First-principles data

DFT-r2SCAN predicts that Mg2C (Fm-3m) has an electronic permittivity by r2SCAN of 7.74.

DFT-r2SCAN predicts that Cs2SrF4 (I4/mmm) has a volume of 24 Å³ per atom.